Simulation summary

- the reaction (EtCp)* → cyclo[C(CH2CH2)CHCHCHCH]* + H* on Ru(10-11): r2SCAN+rVV10//rev-vdW-DF2 (remark: not checked against measurements) ΔEr (each adsorbed species calculated separately) -0.39 eV
- *Mo(CO) → *Mo + *CO on Mo(321): RPBE//rev-vdW-DF2 (remark: this method puts whole depositions too far uphill) ΔEr (each adsorbed species calculated separately) 0.07 eV
- amorphous SiO2 with 4.1 OH per nm², reaction O-H* + Hf(NMe2)4 → O-Hf(NMe2)3* + HNMe2 (Hf(NMe2)4 = tetrakis(dimethylamido)hafnium) at a full inhibitor layer of trimethoxy(propyl)silane (bound by Si(nPr)(OMe)3 + H* → SiC5H13O2* + CH4O; 2.8 per nm²), 1.45 nm² cell: rev-vdW-DF2//r2SCAN+rVV10 (remark: not checked against measurements; one patch of a glass that a learned potential made; the slab has a lower form) E(separated products) − E(separated reactants) 0.82 eV